| Formula | Symmetry | Case | Theory | Remark | Result | experiment |
|---|---|---|---|---|---|---|
| Ni(001) bonded to ZrO$_2$(210) (polar orthorhombic hafnia structure) | - | - | r²SCAN+rVV10 with HSE06 band edges | - | Schottky barrier height for electrons 1.81 eV | Ni on ZrO2: Schottky barrier for electrons 3.2 eV (ALD film on (100) Si, internal photoemission) |
| NiAs-type RhTe(10-10) on hexagonal Mg(10-11) | - | - | r²SCAN+rVV10 | - | work of separation per unit area 1.56 J m-2; shortest film–substrate distance 2.63 Å; ΔΦ (RhTe relative to Mg) 0.930 eV | - |
| anti-Ruddlesden–Popper Ca$_4$Bi$_2$O(001)/trigonal ZrSe$_2$(0001) stack | - | - | r²SCAN+rVV10 with HSE06 band edges | - | valence band discontinuity ΔE$_v$ (positive if higher in Ca$_4$Bi$_2$O) 1.22 eV; conduction band discontinuity ΔE$_c$ (positive if higher in Ca$_4$Bi$_2$O) 1.30 eV | - |
| orthorhombic ZnSiN$_2$(010)/tetragonal HfO$_2$(100) stack, coincidence cell 2 | - | - | r²SCAN+rVV10 with HSE06 band edges | - | valence band discontinuity ΔE$_v$ (positive if higher in ZnSiN$_2$) 1.97 eV; conduction band discontinuity ΔE$_c$ (positive if higher in ZnSiN$_2$) 0.549 eV | - |
| TiHfN$_2$ | #123 | (001) face | r2SCAN meta-GGA | - | γ$_{surf}$ 1.63 J m-2 | - |
| AlB2-type YbSi$_2$(10-11)/orthorhombic BaTiO$_3$(010) | - | - | r²SCAN+rVV10 with HSE06 band edges | this method failed a lab check: a barrier's change between two metals on one substrate | Schottky barrier height for electrons 0.161 eV; Schottky barrier height for holes 3.35 eV | - |
| Cu(111) on YOF(0001) (rhombohedral oxyfluoride structure) | - | - | r²SCAN+rVV10 with HSE06 band edges | - | Schottky barrier height for electrons 3.31 eV | - |
| cubic MgSe(100)/tetragonal BaWO$_4$(112) stack, coincidence cell 2 | - | - | r²SCAN+rVV10 with HSE06 band edges | - | valence band discontinuity ΔE$_v$ (positive if higher in MgSe) 3.35 eV; conduction band discontinuity ΔE$_c$ (positive if higher in MgSe) -0.326 eV | - |
| monoclinic HfS$_3$(001) on SiC(110) [F-43m] | - | - | r²SCAN+rVV10 | - | work of separation per unit area 0.725 J m-2; shortest film–substrate distance 1.86 Å; dipole-induced potential shift at the interface -0.00190 eV | - |
| hexagonal Ru(10-11)/monoclinic ZnSiO$_3$(110), coincidence cell 3 | - | - | r²SCAN+rVV10 with HSE06 band edges | this method failed a lab check: a barrier's change between two metals on one substrate | Schottky barrier height for electrons 2.34 eV; Schottky barrier height for holes 3.21 eV | - |
| trigonal SrMg$_2$Bi$_2$(10-11) on cubic SrTiO$_3$(110) | - | - | r²SCAN+rVV10 | - | work of separation per unit area 0.997 J m-2; shortest film–substrate distance 1.95 Å; dipole-induced potential shift at the interface -0.105 eV | - |
| Pd(111) bonded to HfO$_2$(−111) (baddeleyite structure) | - | - | r²SCAN+rVV10 | this method failed a lab check: a work of adhesion's change between two substrates | interface separation energy 1.30 J m-2; work of adhesion (limited to the metal's work of cohesion) 1.30 J m-2; wetting angle 108 degrees | - |
| SrGeSe$_2$ | #26 | - | r²SCAN+rVV10 | - | formation energy from the elements -1.29 eV per atom | - |
| monoclinic Ba$_2$ZnO$_3$(001)/orthorhombic CsPbBr$_3$(010) stack | - | - | r²SCAN+rVV10 with HSE06 band edges | - | valence band discontinuity ΔE$_v$ (positive if higher in Ba$_2$ZnO$_3$) -1.97 eV; conduction band discontinuity ΔE$_c$ (positive if higher in Ba$_2$ZnO$_3$) 0.830 eV | - |
| Zn0.75Mg0.25Se/Ge on Ge0.875Sn0.125(110) | - | - | HSE06 + spin-orbit coupling | - | valence band discontinuity ΔE$_v$ (positive if higher in Zn$_{0.75}$Mg$_{0.25}$Se) -1.81 eV; calculated energy gap of Zn$_{0.75}$Mg$_{0.25}$Se 2.47 eV; calculated energy gap of Ge 0.335 eV | - |
| Pnnm RuSb2(010) on P42/mnm SnO2(101), fit 3 | - | - | r²SCAN+rVV10 | - | work of separation per unit area 1.02 J m-2; shortest film–substrate distance 1.96 Å; dipole-induced potential shift at the interface -1.46 eV | - |
| trigonal Pr$_2$O$_3$(0001)/cubic Ge(111) stack | - | - | r²SCAN+rVV10 with HSE06 band edges | 4f levels left out | valence band discontinuity ΔE$_v$ (positive if higher in Pr$_2$O$_3$) -4.03 eV; conduction band discontinuity ΔE$_c$ (positive if higher in Pr$_2$O$_3$) 0.495 eV | - |
| ZrS$_3$/SnS bilayer | - | - | r²SCAN+rVV10 with HSE06 band edges | this method failed a lab check: barrier for holes | valence band discontinuity ΔE$_v$ (positive if higher in SnS) 1.40 eV | - |
| fcc Pt(100) on cubic ZrOS(100), coincidence cell 3 | - | - | r²SCAN+rVV10 | - | shortest film–substrate distance 2.02 Å; dipole-induced potential shift at the interface 0.596 eV | - |
| Ta$_3$TiC$_4$ | #221 | - | r²SCAN, for its lowest face | - | surface energy γ 1.69 J m-2; work function 3.62 eV | - |
| cubic TiCoSb(110)/cubic Ge(110) stack | - | - | r²SCAN+rVV10 with HSE06 band edges | - | valence band discontinuity ΔE$_v$ (positive if higher in TiCoSb) -0.334 eV; conduction band discontinuity ΔE$_c$ (positive if higher in TiCoSb) 0.395 eV | - |
| CaGa2Sb2O7 | R32 | (0001) surface | r2SCAN meta-GGA | - | γ$_{surf}$ 0.74 J m-2 | - |
| orthorhombic TiP$_2$S$_6$(110) on tetragonal SnO$_2$(110) | - | - | r²SCAN+rVV10 | - | work of separation per unit area 0.520 J m-2; shortest film–substrate distance 1.63 Å; dipole-induced potential shift at the interface -0.425 eV | - |
| orthorhombic SrCO$_3$(001)/orthorhombic Ge$_2$ON$_2$(100) stack | - | - | r²SCAN+rVV10 with HSE06 band edges | - | valence band discontinuity ΔE$_v$ (positive if higher in SrCO$_3$) 2.33 eV; conduction band discontinuity ΔE$_c$ (positive if higher in SrCO$_3$) 4.27 eV | - |
| orthorhombic HfGeTe$_4$(010) on cubic GaN(110) | - | - | r²SCAN+rVV10 | - | work of separation per unit area 0.348 J m-2; shortest film–substrate distance 2.14 Å; dipole-induced potential shift at the interface -0.244 eV | - |
| orthorhombic GeSe(100) on trigonal SiO$_2$(01-11) | - | - | r²SCAN+rVV10 | - | shortest film–substrate distance 1.84 Å | - |
| cubic C(110) on half-Heusler TmNiSb(110) | - | - | r²SCAN+rVV10 | - | shortest film–substrate distance 2.08 Å | - |
| trigonal ZrS$_2$(0001)/rhombohedral CdCN$_2$(11-20) stack | - | - | r²SCAN+rVV10 with HSE06 band edges | - | valence band discontinuity ΔE$_v$ (positive if higher in ZrS$_2$) -0.676 eV; conduction band discontinuity ΔE$_c$ (positive if higher in ZrS$_2$) -2.60 eV | - |
| Rh(001) on CeO2(110) (fluorite structure) | - | - | r²SCAN+rVV10 | this method failed a lab check: a work of adhesion's change between two substrates | interface separation energy 2.01 J m-2; work of adhesion (limited to the metal's work of cohesion) 2.01 J m-2; wetting angle 110 degrees | - |
| Fm-3m SrS(100) on Pm-3m Ca3PN(100) | - | - | r²SCAN+rVV10 | - | work of separation per unit area 0.816 J m-2; shortest film–substrate distance 2.50 Å; dipole-induced potential shift at the interface 0.0614 eV | - |
| Zn3TeSe2 | Cc | - | r2SCAN meta-GGA | - | ρ 5.42 g/cm3; energy relative to the most stable decomposition products 15 meV/atom; cohesive energy E$_c$ 2.70 eV per atom | - |
| Ho/AlGaAs$_2$(110) interface | - | - | r2SCAN meta-GGA | - | interfacial energy -3.02 J m-2 | - |